| Compound | Symmetry | Case | Theory | Remark | Result |
|---|---|---|---|---|---|
| orthorhombic Rb2PdPtO4(010) surface | Amm2 | 4.9 Å thin film | HSE06 | - | calculated band gap 0.00 eV |
| tetragonal W6Mo(001) surface | I4/mmm | 11.0 Å thin film | SevenNet-l3i5 (machine-learned potential) | - | surface energy 5.90 J/m2 |
| tetragonal NbPt | P4/mmm | neutral H interstitial (H_i), Nb-rich environment, 32 atoms per supercell | BEEF-vdW | doubtful: it includes the strain energy of another functional's geometry | formation energy 0.44 eV |
| rhombohedral Al3B4N6As | R3m | P dopant on a N site (P_N) (site 1 of 6), 16.7% P doping | vdW-DF-cx | - | density of states within about 0.4 eV of the Fermi level 0.045 states/eV per atom |